Simulation summary

Within HSE06 hybrid DFT, Re replacing Zn in cubic Zn₄SeS₃ (P4̄3m) (atomically ordered alloy, each species in equilibrium with its pure elemental phase) (remark: a hybrid suits this metal reservoir poorly; not checked against measurements) is found to have a formation energy for EF in the middle of the band gap of 4.16 eV, a lowest-formation-energy charge state at midgap of 1 e, a ΔEf(q = +3) with the Fermi energy at the VBM of 1.87 eV, a ΔEf(q = +2) with the Fermi energy at the VBM of 1.96 eV, a ΔEf(q = +1) with the Fermi energy at the VBM of 2.64 eV and a ΔEf(q = 0) with the Fermi energy at the VBM of 4.50 eV. Within optB88-vdW//rev-vdW-DF2, *CH₃CH₂CH → *CH₃CH₂C + *H on the Si/Ti-terminated Ti₅Si₃(0001) facet (remark: not checked against measurements; the program warned about an electronic state) is found to have a ΔE_rxn (species adsorbed separately) of -1.08 eV.